First-principles data

A neutral Ti vacancy (11-fold site) in Ti2Al (P63/mmc) (36-atom cell, Al-rich) was studied in r²SCAN+rVV10, where its defect formation enthalpy ΔHf equals 1.6 eV.

Neutral Te_Be in Zn2Be2STe3 (P-4m2) (32-atom supercell, elemental reference states) was studied in HSE06 hybrid DFT (remark: doubtful: it includes the strain energy of another functional's geometry), where its defect formation enthalpy ΔHf equals 3.4 eV.